Relaxed structures from a DFT study of these cases, among others:
- the reaction 1/2 F2(g) → F(surface) on initially bare 4H-SiC(11-20), after adsorbing 1.9 F per nm²
- the reaction F(g) → F(surface) on initially bare 4H-SiC(11-20), after adsorbing 1.9 F per nm²
- the reaction HF(g) → F(surface) + 1/2 H2(g) on initially bare 4H-SiC(11-20), after adsorbing 1.9 F per nm²
- the removal of one surface atom as SiF(g) on initially bare 4H-SiC(11-20), after adsorbing 1.9 F per nm²
- the removal of one surface atom as Si(g) on bare 4H-SiC(11-20)
- the reaction 1/2 F2(g) → F(surface) on initially bare 4H-SiC(11-20), after adsorbing 3.7 F per nm²
- the reaction F(g) → F(surface) on initially bare 4H-SiC(11-20), after adsorbing 3.7 F per nm²
- the reaction HF(g) → F(surface) + 1/2 H2(g) on initially bare 4H-SiC(11-20), after adsorbing 3.7 F per nm²

They can include metastable forms and reference structures, such as a clean host or a free molecule. Learned potentials proposed many of the starting structures, and made any amorphous part.

The surface at one coverage (C56F2Si56, net moment 2 μB), relaxed in r2SCAN+rVV10 with the first 48 atoms held:
114
Lattice="10.6518 0 0 0 10.0683 0 0 0 29" pbc="T T F"
C 5.323 3.176 2
C 10.648 3.176 2
C 0.009 8.21 2
C 5.334 8.21 2
C 3.58 0.685 2.093
C 8.906 0.686 2.093
C 1.751 5.72 2.093
C 7.077 5.72 2.093
Si 0.177 4.915 2.233
Si 5.503 4.915 2.233
Si 5.154 9.95 2.233
Si 10.48 9.95 2.233
Si 3.742 2.418 2.278
Si 9.068 2.418 2.278
Si 1.589 7.452 2.278
Si 6.915 7.453 2.278
Si 2.654 0.008 3.533
Si 7.98 0.009 3.532
C 0.896 0.635 3.545
C 6.222 0.635 3.545
Si 0.884 2.519 3.497
Si 6.21 2.519 3.497
Si 2.677 5.043 3.533
Si 8.003 5.043 3.533
C 4.435 5.669 3.545
C 9.761 5.669 3.545
Si 4.447 7.553 3.497
Si 9.773 7.553 3.497
C 2.646 3.164 3.559
C 7.971 3.164 3.558
C 2.685 8.198 3.559
C 8.011 8.198 3.559
C 3.536 0.614 5.109
C 8.862 0.615 5.109
Si 3.553 2.506 5.117
Si 8.879 2.507 5.117
C 0.009 3.133 5.095
C 5.335 3.133 5.095
Si 0.018 5.021 5.114
Si 5.344 5.021 5.114
C 1.795 5.648 5.109
C 7.121 5.649 5.109
Si 1.778 7.54 5.117
Si 7.104 7.542 5.118
C 5.322 8.167 5.095
C 10.648 8.167 5.095
Si 5.313 10.055 5.114
Si 10.639 10.055 5.114
C 0.883 0.615 6.648
C 6.213 0.616 6.644
Si 0.883 2.509 6.639
Si 6.209 2.511 6.643
C 2.659 3.143 6.646
C 7.985 3.143 6.644
Si 2.666 5.03 6.648
Si 7.997 5.03 6.645
C 4.444 5.65 6.644
C 9.774 5.649 6.648
Si 4.448 7.545 6.643
Si 9.774 7.543 6.639
C 2.672 8.176 6.644
C 7.999 8.178 6.646
Si 2.66 10.064 6.645
Si 7.992 10.065 6.647
C 3.537 0.612 8.178
C 8.866 0.613 8.183
Si 3.555 2.503 8.172
Si 8.873 2.501 8.172
C 5.334 3.132 8.191
C 10.648 3.141 8.185
Si 0.012 5.032 8.199
Si 5.342 5.021 8.176
C 1.791 5.647 8.183
C 7.12 5.646 8.178
Si 1.784 7.535 8.172
Si 7.103 7.537 8.172
C 0.009 8.175 8.185
C 5.324 8.166 8.191
Si 5.316 10.055 8.176
Si 10.645 10.066 8.199
C 0.883 0.626 9.75
C 6.233 0.631 9.741
Si 0.892 2.507 9.734
C 2.643 3.161 9.733
C 7.966 3.167 9.722
C 4.424 5.665 9.741
C 9.775 5.661 9.75
Si 9.765 7.541 9.734
C 2.691 8.201 9.722
C 8.015 8.195 9.733
Si 2.647 0.015 9.758
Si 7.996 0.008 9.764
Si 6.203 2.516 9.787
Si 2.661 5.042 9.764
Si 8.01 5.05 9.758
Si 4.454 7.55 9.787
Si 3.747 2.415 11.011
Si 5.495 4.915 11.049
Si 6.911 7.449 11.011
Si 5.163 9.949 11.049
Si 8.972 2.389 11.052
Si 1.685 7.423 11.052
C 3.595 0.687 11.179
C 8.909 0.663 11.2
C 10.561 3.251 11.153
C 1.748 5.698 11.2
C 7.062 5.721 11.179
C 0.096 8.285 11.153
Si 10.6 0.039 11.306
C 5.324 3.176 11.284
Si 0.057 5.073 11.306
C 5.333 8.211 11.284
F 0.704 0.567 12.607
F 9.954 5.601 12.607

The surface at one coverage (C56F4Si56, net moment 4 μB), relaxed in r2SCAN+rVV10 with the first 48 atoms held:
116
Lattice="10.6518 0 0 0 10.0683 0 0 0 29" pbc="T T F"
C 5.323 3.176 2
C 10.648 3.176 2
C 0.009 8.21 2
C 5.334 8.21 2
C 3.58 0.685 2.093
C 8.906 0.686 2.093
C 1.751 5.72 2.093
C 7.077 5.72 2.093
Si 0.177 4.915 2.233
Si 5.503 4.915 2.233
Si 5.154 9.95 2.233
Si 10.48 9.95 2.233
Si 3.742 2.418 2.278
Si 9.068 2.418 2.278
Si 1.589 7.452 2.278
Si 6.915 7.453 2.278
Si 2.654 0.008 3.533
Si 7.98 0.009 3.532
C 0.896 0.635 3.545
C 6.222 0.635 3.545
Si 0.884 2.519 3.497
Si 6.21 2.519 3.497
Si 2.677 5.043 3.533
Si 8.003 5.043 3.533
C 4.435 5.669 3.545
C 9.761 5.669 3.545
Si 4.447 7.553 3.497
Si 9.773 7.553 3.497
C 2.646 3.164 3.559
C 7.971 3.164 3.558
C 2.685 8.198 3.559
C 8.011 8.198 3.559
C 3.536 0.614 5.109
C 8.862 0.615 5.109
Si 3.553 2.506 5.117
Si 8.879 2.507 5.117
C 0.009 3.133 5.095
C 5.335 3.133 5.095
Si 0.018 5.021 5.114
Si 5.344 5.021 5.114
C 1.795 5.648 5.109
C 7.121 5.649 5.109
Si 1.778 7.54 5.117
Si 7.104 7.542 5.118
C 5.322 8.167 5.095
C 10.648 8.167 5.095
Si 5.313 10.055 5.114
Si 10.639 10.055 5.114
C 0.883 0.615 6.648
C 6.217 0.618 6.639
Si 0.886 2.508 6.64
Si 6.213 2.51 6.633
C 2.662 3.139 6.65
C 7.986 3.143 6.644
Si 2.662 5.024 6.647
Si 7.997 5.033 6.649
C 9.774 5.649 6.648
C 4.44 5.652 6.639
Si 4.444 7.544 6.633
Si 9.772 7.543 6.64
C 2.671 8.177 6.644
C 7.996 8.173 6.65
Si 2.659 10.066 6.649
Si 7.996 10.058 6.647
C 3.539 0.612 8.186
C 8.871 0.607 8.179
Si 3.542 2.503 8.197
Si 8.879 2.497 8.171
C 5.322 3.141 8.173
C 10.651 3.138 8.185
Si 0.006 5.03 8.203
Si 5.346 5.027 8.161
C 1.787 5.641 8.18
C 7.118 5.647 8.186
Si 1.778 7.53 8.171
Si 7.116 7.538 8.197
C 0.007 8.172 8.185
C 5.336 8.175 8.173
Si 5.312 10.061 8.16
Si 10.651 10.064 8.203
C 6.249 0.634 9.716
Si 0.901 2.508 9.738
Si 6.215 2.505 9.714
C 2.662 3.143 9.745
C 7.961 3.164 9.713
C 4.409 5.668 9.716
Si 4.442 7.539 9.714
Si 9.756 7.542 9.738
C 2.696 8.198 9.714
C 7.995 8.178 9.745
Si 2.658 0.012 9.778
C 0.889 0.623 9.753
Si 2.648 5.023 9.762
Si 7.999 5.047 9.778
C 9.768 5.657 9.754
Si 8.009 10.058 9.762
Si 8.977 2.397 11.046
Si 5.504 4.976 11.014
Si 1.68 7.431 11.046
Si 5.154 10.011 11.014
C 5.232 3.209 11.129
C 10.564 3.255 11.149
C 5.426 8.243 11.127
C 0.093 8.29 11.15
C 3.588 0.663 11.213
C 8.917 0.677 11.18
C 1.74 5.711 11.18
C 7.069 5.697 11.213
Si 10.6 0.04 11.315
Si 3.548 2.459 11.278
Si 0.057 5.074 11.315
Si 7.11 7.493 11.278
F 0.698 0.574 12.613
F 2.837 3.023 12.586
F 9.959 5.608 12.613
F 7.819 8.058 12.587

The surface at one coverage (C56F4Si56, net moment 4 μB), relaxed in r2SCAN+rVV10 with the first 48 atoms held:
116
Lattice="10.6518 0 0 0 10.0683 0 0 0 29" pbc="T T F"
C 5.323 3.176 2
C 10.648 3.176 2
C 0.009 8.21 2
C 5.334 8.21 2
C 3.58 0.685 2.093
C 8.906 0.686 2.093
C 1.751 5.72 2.093
C 7.077 5.72 2.093
Si 0.177 4.915 2.233
Si 5.503 4.915 2.233
Si 5.154 9.95 2.233
Si 10.48 9.95 2.233
Si 3.742 2.418 2.278
Si 9.068 2.418 2.278
Si 1.589 7.452 2.278
Si 6.915 7.453 2.278
Si 2.654 0.008 3.533
Si 7.98 0.009 3.532
C 0.896 0.635 3.545
C 6.222 0.635 3.545
Si 0.884 2.519 3.497
Si 6.21 2.519 3.497
Si 2.677 5.043 3.533
Si 8.003 5.043 3.533
C 4.435 5.669 3.545
C 9.761 5.669 3.545
Si 4.447 7.553 3.497
Si 9.773 7.553 3.497
C 2.646 3.164 3.559
C 7.971 3.164 3.558
C 2.685 8.198 3.559
C 8.011 8.198 3.559
C 3.536 0.614 5.109
C 8.862 0.615 5.109
Si 3.553 2.506 5.117
Si 8.879 2.507 5.117
C 0.009 3.133 5.095
C 5.335 3.133 5.095
Si 0.018 5.021 5.114
Si 5.344 5.021 5.114
C 1.795 5.648 5.109
C 7.121 5.649 5.109
Si 1.778 7.54 5.117
Si 7.104 7.542 5.118
C 5.322 8.167 5.095
C 10.648 8.167 5.095
Si 5.313 10.055 5.114
Si 10.639 10.055 5.114
C 0.884 0.614 6.646
C 6.21 0.614 6.646
Si 0.884 2.507 6.637
Si 6.21 2.507 6.637
C 2.658 3.142 6.644
C 7.984 3.142 6.644
Si 2.669 5.03 6.647
Si 7.994 5.03 6.647
C 4.447 5.648 6.647
C 9.773 5.649 6.647
Si 4.447 7.541 6.637
Si 9.774 7.541 6.637
C 2.673 8.176 6.644
C 7.999 8.177 6.645
Si 2.663 10.064 6.646
Si 7.989 10.064 6.646
C 3.541 0.611 8.179
C 8.867 0.611 8.179
Si 3.549 2.498 8.171
Si 8.875 2.498 8.171
C 5.321 3.139 8.182
C 10.647 3.139 8.182
Si 0.01 5.031 8.198
Si 5.336 5.031 8.198
C 1.79 5.645 8.179
C 7.116 5.645 8.179
Si 1.782 7.532 8.171
Si 7.108 7.532 8.171
C 0.01 8.174 8.182
C 5.336 8.174 8.182
Si 5.321 10.065 8.198
Si 10.647 10.065 8.198
C 0.893 0.623 9.744
C 6.219 0.623 9.744
Si 0.888 2.503 9.729
Si 6.214 2.503 9.729
C 2.638 3.164 9.721
C 7.963 3.164 9.721
C 4.438 5.657 9.744
C 9.764 5.657 9.744
Si 4.443 7.537 9.729
Si 9.769 7.537 9.729
C 2.694 8.198 9.721
C 8.02 8.199 9.721
Si 2.663 0.014 9.761
Si 7.988 0.014 9.761
Si 2.669 5.048 9.761
Si 7.995 5.048 9.761
Si 3.652 2.389 11.051
Si 8.978 2.389 11.051
C 5.24 3.249 11.148
C 10.566 3.249 11.148
Si 1.679 7.423 11.051
Si 7.005 7.423 11.051
C 0.091 8.284 11.147
C 5.417 8.284 11.147
C 3.6 0.666 11.178
C 8.926 0.666 11.178
C 1.731 5.701 11.178
C 7.057 5.701 11.178
Si 5.283 0.037 11.298
Si 10.609 0.037 11.298
Si 0.048 5.071 11.298
Si 5.374 5.071 11.298
F 0.711 0.561 12.601
F 6.037 0.561 12.601
F 4.62 5.596 12.601
F 9.946 5.596 12.601

The surface at one coverage (C56F8Si56, net moment 8 μB), relaxed in r2SCAN+rVV10 with the first 48 atoms held:
120
Lattice="10.6518 0 0 0 10.0683 0 0 0 29" pbc="T T F"
C 5.323 3.176 2
C 10.648 3.176 2
C 0.009 8.21 2
C 5.334 8.21 2
C 3.58 0.685 2.093
C 8.906 0.686 2.093
C 1.751 5.72 2.093
C 7.077 5.72 2.093
Si 0.177 4.915 2.233
Si 5.503 4.915 2.233
Si 5.154 9.95 2.233
Si 10.48 9.95 2.233
Si 3.742 2.418 2.278
Si 9.068 2.418 2.278
Si 1.589 7.452 2.278
Si 6.915 7.453 2.278
Si 2.654 0.008 3.533
Si 7.98 0.009 3.532
C 0.896 0.635 3.545
C 6.222 0.635 3.545
Si 0.884 2.519 3.497
Si 6.21 2.519 3.497
Si 2.677 5.043 3.533
Si 8.003 5.043 3.533
C 4.435 5.669 3.545
C 9.761 5.669 3.545
Si 4.447 7.553 3.497
Si 9.773 7.553 3.497
C 2.646 3.164 3.559
C 7.971 3.164 3.558
C 2.685 8.198 3.559
C 8.011 8.198 3.559
C 3.536 0.614 5.109
C 8.862 0.615 5.109
Si 3.553 2.506 5.117
Si 8.879 2.507 5.117
C 0.009 3.133 5.095
C 5.335 3.133 5.095
Si 0.018 5.021 5.114
Si 5.344 5.021 5.114
C 1.795 5.648 5.109
C 7.121 5.649 5.109
Si 1.778 7.54 5.117
Si 7.104 7.542 5.118
C 5.322 8.167 5.095
C 10.648 8.167 5.095
Si 5.313 10.055 5.114
Si 10.639 10.055 5.114
C 0.885 0.615 6.643
C 6.211 0.615 6.643
Si 0.885 2.509 6.635
Si 6.211 2.509 6.635
C 2.661 3.139 6.649
C 7.987 3.139 6.649
Si 2.67 5.025 6.643
Si 7.996 5.026 6.643
C 4.446 5.649 6.643
C 9.772 5.649 6.643
Si 4.446 7.543 6.635
Si 9.772 7.543 6.635
C 2.67 8.173 6.649
C 7.997 8.174 6.649
Si 2.661 10.06 6.643
Si 7.987 10.06 6.643
C 3.547 0.613 8.179
C 8.873 0.613 8.179
Si 3.546 2.505 8.191
Si 8.872 2.505 8.191
C 5.321 3.138 8.173
C 10.647 3.138 8.173
Si 0.008 5.024 8.188
Si 5.334 5.024 8.187
C 1.784 5.647 8.179
C 7.11 5.647 8.179
Si 1.785 7.539 8.191
Si 7.111 7.539 8.191
C 0.01 8.172 8.173
C 5.336 8.172 8.173
Si 5.323 10.058 8.187
Si 10.649 10.058 8.188
C 0.89 0.621 9.73
C 6.216 0.621 9.73
Si 0.879 2.51 9.726
Si 6.205 2.51 9.726
C 2.648 3.139 9.732
C 7.974 3.139 9.732
Si 2.676 5.014 9.724
Si 8.002 5.014 9.724
C 4.441 5.655 9.73
C 9.767 5.655 9.73
Si 4.452 7.544 9.726
Si 9.778 7.544 9.726
C 2.684 8.173 9.732
C 8.009 8.173 9.732
Si 2.656 10.048 9.724
Si 7.982 10.048 9.723
C 3.638 0.674 11.12
C 8.964 0.674 11.12
C 5.205 3.216 11.118
C 10.53 3.217 11.117
C 1.693 5.708 11.12
C 7.019 5.708 11.12
C 0.127 8.251 11.118
C 5.453 8.251 11.117
Si 3.528 2.498 11.269
Si 8.854 2.498 11.269
Si 0.009 5.027 11.28
Si 5.335 5.027 11.28
Si 1.804 7.532 11.269
Si 7.13 7.532 11.27
Si 5.322 10.061 11.28
Si 10.648 10.061 11.28
F 0.756 0.54 12.567
F 6.082 0.54 12.567
F 2.75 2.984 12.566
F 8.076 2.984 12.566
F 4.576 5.574 12.568
F 9.901 5.574 12.567
F 2.581 8.018 12.566
F 7.907 8.018 12.566

The surface at one coverage (C56F8Si56), relaxed in r2SCAN+rVV10 with the first 48 atoms held:
120
Lattice="10.6518 0 0 0 10.0683 0 0 0 29" pbc="T T F"
C 5.323 3.176 2
C 10.648 3.176 2
C 0.009 8.21 2
C 5.334 8.21 2
C 3.58 0.685 2.093
C 8.906 0.686 2.093
C 1.751 5.72 2.093
C 7.077 5.72 2.093
Si 0.177 4.915 2.233
Si 5.503 4.915 2.233
Si 5.154 9.95 2.233
Si 10.48 9.95 2.233
Si 3.742 2.418 2.278
Si 9.068 2.418 2.278
Si 1.589 7.452 2.278
Si 6.915 7.453 2.278
Si 2.654 0.008 3.533
Si 7.98 0.009 3.532
C 0.896 0.635 3.545
C 6.222 0.635 3.545
Si 0.884 2.519 3.497
Si 6.21 2.519 3.497
Si 2.677 5.043 3.533
Si 8.003 5.043 3.533
C 4.435 5.669 3.545
C 9.761 5.669 3.545
Si 4.447 7.553 3.497
Si 9.773 7.553 3.497
C 2.646 3.164 3.559
C 7.971 3.164 3.558
C 2.685 8.198 3.559
C 8.011 8.198 3.559
C 3.536 0.614 5.109
C 8.862 0.615 5.109
Si 3.553 2.506 5.117
Si 8.879 2.507 5.117
C 0.009 3.133 5.095
C 5.335 3.133 5.095
Si 0.018 5.021 5.114
Si 5.344 5.021 5.114
C 1.795 5.648 5.109
C 7.121 5.649 5.109
Si 1.778 7.54 5.117
Si 7.104 7.542 5.118
C 5.322 8.167 5.095
C 10.648 8.167 5.095
Si 5.313 10.055 5.114
Si 10.639 10.055 5.114
C 0.888 0.617 6.636
C 6.214 0.621 6.631
Si 6.199 2.513 6.63
C 7.973 3.142 6.638
Si 8.012 5.026 6.634
C 4.451 5.654 6.648
C 9.781 5.662 6.641
Si 4.427 7.549 6.629
Si 9.765 7.55 6.64
C 2.655 8.173 6.647
C 7.983 8.177 6.643
Si 2.659 10.065 6.648
Si 7.993 10.065 6.641
Si 0.889 2.512 6.654
C 2.672 3.131 6.68
Si 2.672 5.015 6.652
Si 5.376 5.018 8.142
Si 0.018 0.008 8.19
C 3.558 0.612 8.192
C 8.885 0.623 8.17
Si 8.893 2.518 8.153
C 5.314 3.151 8.203
C 10.632 3.16 8.153
Si 0.034 5.018 8.181
C 1.844 5.616 8.202
C 7.146 5.633 8.189
Si 1.756 7.511 8.181
Si 7.087 7.535 8.171
C 5.306 8.171 8.175
C 10.63 8.163 8.195
Si 5.323 10.066 8.156
Si 3.51 2.501 8.279
Si 6.31 2.491 9.633
C 0.922 0.683 9.683
C 6.247 0.651 9.659
C 8.034 3.116 9.738
Si 8.039 4.986 9.745
Si 4.385 7.659 9.725
C 2.582 8.159 9.711
C 7.918 8.168 9.7
Si 2.633 10.066 9.705
Si 8.008 10.054 9.698
C 9.803 5.64 9.81
C 4.486 5.673 9.817
Si 9.723 7.543 9.752
Si 0.662 2.779 9.883
C 2.638 3.088 9.883
Si 2.646 4.954 9.855
C 0.36 5.01 10.503
C 5.585 5.603 10.635
F 5.583 2.986 10.972
C 1.435 5.701 11.024
C 6.796 5.794 11.027
Si 0.055 0.01 11.117
Si 9.167 2.372 11.1
Si 5.312 0.146 11.164
C 3.496 0.493 11.331
C 8.922 0.49 11.26
Si 1.595 7.544 11.319
Si 6.975 7.693 11.317
C 10.472 8.259 11.307
C 5.165 8.362 11.287
Si 2.998 2.288 11.57
F 1.581 2.549 12.274
Si 3.482 8.822 12.275
Si 8.874 8.874 12.275
F 8.934 3.204 12.437
F 0.742 0.336 12.531
F 6.093 0.655 12.459
F 3.899 3.052 12.62
F 3.733 8.967 13.832
F 9.054 9.013 13.837

The surface at one coverage (C56F12Si56), relaxed in r2SCAN+rVV10 with the first 48 atoms held:
124
Lattice="10.6518 0 0 0 10.0683 0 0 0 29" pbc="T T F"
C 5.323 3.176 2
C 10.648 3.176 2
C 0.009 8.21 2
C 5.334 8.21 2
C 3.58 0.685 2.093
C 8.906 0.686 2.093
C 1.751 5.72 2.093
C 7.077 5.72 2.093
Si 0.177 4.915 2.233
Si 5.503 4.915 2.233
Si 5.154 9.95 2.233
Si 10.48 9.95 2.233
Si 3.742 2.418 2.278
Si 9.068 2.418 2.278
Si 1.589 7.452 2.278
Si 6.915 7.453 2.278
Si 2.654 0.008 3.533
Si 7.98 0.009 3.532
C 0.896 0.635 3.545
C 6.222 0.635 3.545
Si 0.884 2.519 3.497
Si 6.21 2.519 3.497
Si 2.677 5.043 3.533
Si 8.003 5.043 3.533
C 4.435 5.669 3.545
C 9.761 5.669 3.545
Si 4.447 7.553 3.497
Si 9.773 7.553 3.497
C 2.646 3.164 3.559
C 7.971 3.164 3.558
C 2.685 8.198 3.559
C 8.011 8.198 3.559
C 3.536 0.614 5.109
C 8.862 0.615 5.109
Si 3.553 2.506 5.117
Si 8.879 2.507 5.117
C 0.009 3.133 5.095
C 5.335 3.133 5.095
Si 0.018 5.021 5.114
Si 5.344 5.021 5.114
C 1.795 5.648 5.109
C 7.121 5.649 5.109
Si 1.778 7.54 5.117
Si 7.104 7.542 5.118
C 5.322 8.167 5.095
C 10.648 8.167 5.095
Si 5.313 10.055 5.114
Si 10.639 10.055 5.114
C 0.882 0.618 6.645
C 6.202 0.608 6.65
Si 0.893 2.508 6.631
Si 6.214 2.5 6.621
Si 2.674 5.027 6.646
Si 8.009 5.014 6.632
C 4.453 5.655 6.647
C 9.773 5.676 6.628
Si 4.426 7.554 6.648
Si 9.768 7.567 6.639
C 7.977 8.172 6.64
Si 7.983 10.062 6.646
Si 2.659 0.001 6.656
C 2.67 3.141 6.657
C 7.993 3.13 6.664
C 2.659 8.181 6.655
C 10.641 3.172 8.126
Si 0.029 5.039 8.132
Si 5.38 5.003 8.132
Si 0.006 0.041 8.216
C 3.518 0.606 8.199
C 8.871 0.609 8.186
Si 3.543 2.496 8.221
Si 8.898 2.49 8.213
C 5.333 3.132 8.166
C 7.146 5.601 8.184
C 1.839 5.66 8.185
Si 7.069 7.51 8.155
Si 1.778 7.554 8.209
C 0 8.185 8.196
C 5.283 8.159 8.22
Si 5.29 10.056 8.197
Si 6.251 2.431 9.618
C 7.952 8.127 9.631
C 6.208 0.589 9.725
Si 0.883 2.841 9.737
C 2.717 3.183 9.748
Si 9.73 7.524 9.71
Si 7.968 10.013 9.699
Si 2.642 0.078 9.836
C 0.855 0.814 9.757
C 8.004 3.04 9.823
Si 8.02 4.92 9.75
Si 2.689 5.005 9.8
C 9.795 5.566 9.791
C 4.505 5.681 9.811
Si 4.374 7.667 9.82
C 2.56 8.188 9.823
C 0.305 4.882 10.502
C 5.603 5.575 10.622
F 5.491 3.041 10.888
C 1.368 5.63 10.934
C 6.817 5.743 11.01
Si 10.643 0.081 11.191
C 3.553 0.707 11.247
Si 7.092 7.633 11.222
Si 5.204 0.092 11.295
C 8.811 0.42 11.318
Si 1.445 7.464 11.256
C 5.314 8.268 11.346
C 10.438 8.288 11.252
Si 8.482 2.228 11.514
Si 3.09 2.396 11.457
F 1.563 2.576 11.984
F 9.792 2.941 12.044
Si 8.862 8.773 12.269
F 3.792 3.342 12.511
F 0.613 0.395 12.617
F 6.058 0.519 12.577
F 7.411 2.689 12.569
F 2.179 7.767 12.628
F 4.177 6.27 13.033
Si 4.867 7.684 13.058
F 6.255 7.419 13.787
F 9.029 8.865 13.831
F 4.132 8.716 13.967

The surface at one coverage (C56F16Si56), relaxed in r2SCAN+rVV10 with the first 48 atoms held:
128
Lattice="10.6518 0 0 0 10.0683 0 0 0 29" pbc="T T F"
C 5.323 3.176 2
C 10.648 3.176 2
C 0.009 8.21 2
C 5.334 8.21 2
C 3.58 0.685 2.093
C 8.906 0.686 2.093
C 1.751 5.72 2.093
C 7.077 5.72 2.093
Si 0.177 4.915 2.233
Si 5.503 4.915 2.233
Si 5.154 9.95 2.233
Si 10.48 9.95 2.233
Si 3.742 2.418 2.278
Si 9.068 2.418 2.278
Si 1.589 7.452 2.278
Si 6.915 7.453 2.278
Si 2.654 0.008 3.533
Si 7.98 0.009 3.532
C 0.896 0.635 3.545
C 6.222 0.635 3.545
Si 0.884 2.519 3.497
Si 6.21 2.519 3.497
Si 2.677 5.043 3.533
Si 8.003 5.043 3.533
C 4.435 5.669 3.545
C 9.761 5.669 3.545
Si 4.447 7.553 3.497
Si 9.773 7.553 3.497
C 2.646 3.164 3.559
C 7.971 3.164 3.558
C 2.685 8.198 3.559
C 8.011 8.198 3.559
C 3.536 0.614 5.109
C 8.862 0.615 5.109
Si 3.553 2.506 5.117
Si 8.879 2.507 5.117
C 0.009 3.133 5.095
C 5.335 3.133 5.095
Si 0.018 5.021 5.114
Si 5.344 5.021 5.114
C 1.795 5.648 5.109
C 7.121 5.649 5.109
Si 1.778 7.54 5.117
Si 7.104 7.542 5.118
C 5.322 8.167 5.095
C 10.648 8.167 5.095
Si 5.313 10.055 5.114
Si 10.639 10.055 5.114
C 0.881 0.609 6.649
C 6.207 0.61 6.649
Si 0.888 2.499 6.615
Si 6.214 2.499 6.615
Si 2.676 5.016 6.638
Si 8.002 5.016 6.638
C 4.448 5.662 6.643
C 9.774 5.662 6.643
Si 4.438 7.56 6.648
Si 9.764 7.56 6.648
C 2.661 8.178 6.647
C 7.987 8.179 6.647
Si 2.663 0.004 6.656
Si 7.99 0.005 6.656
C 2.665 3.135 6.663
C 7.991 3.135 6.662
C 0.001 3.138 8.137
C 5.327 3.138 8.136
Si 0.051 5.005 8.118
Si 5.377 5.005 8.118
Si 5.315 0.01 8.219
Si 10.641 0.01 8.219
C 3.536 0.61 8.188
C 8.862 0.61 8.188
Si 3.55 2.494 8.234
Si 8.876 2.494 8.234
C 1.82 5.645 8.185
C 7.146 5.645 8.185
Si 1.774 7.551 8.182
Si 7.1 7.552 8.182
C 5.314 8.173 8.211
C 10.64 8.173 8.212
Si 0.912 2.471 9.623
Si 6.238 2.471 9.623
C 2.629 8.187 9.719
C 7.955 8.187 9.719
Si 2.673 0.057 9.814
Si 7.999 0.057 9.814
C 0.877 0.622 9.765
C 6.203 0.622 9.765
C 2.642 3.132 9.798
C 7.968 3.132 9.798
Si 2.639 4.956 9.761
Si 7.965 4.956 9.761
C 4.442 5.662 9.78
C 9.768 5.662 9.78
Si 4.398 7.65 9.771
Si 9.724 7.65 9.771
C 0.213 5.56 10.598
C 5.539 5.56 10.598
F 0.017 3.171 10.736
F 5.343 3.171 10.736
C 1.421 5.771 10.975
C 6.747 5.772 10.975
C 3.55 0.691 11.231
C 8.876 0.691 11.231
Si 1.651 7.651 11.191
Si 6.977 7.651 11.191
Si 5.189 0.07 11.339
Si 10.515 0.07 11.339
C 5.244 8.232 11.329
C 10.569 8.232 11.329
Si 3.09 2.359 11.563
Si 8.416 2.36 11.563
F 1.69 2.538 12.294
F 7.016 2.538 12.293
F 2.442 8.189 12.448
F 7.767 8.189 12.448
F 3.925 3.298 12.527
F 9.251 3.298 12.526
F 0.636 0.372 12.687
F 5.962 0.372 12.687
F 3.833 6.225 12.774
F 9.159 6.225 12.774
Si 4.748 7.5 12.998
Si 10.074 7.5 12.998
F 0.705 6.848 13.65
F 6.031 6.848 13.65
F 4.243 8.51 14.071
F 9.569 8.51 14.071
